Calculated properties

Mo3S2SeTe3, ultrathin sheet / r2SCAN meta-GGA (remark: doubtful: it includes the strain energy of another functional's geometry) / E_mix (reference: MoSTe and MoSeTe sheets of the same type): 7.488 meV per atom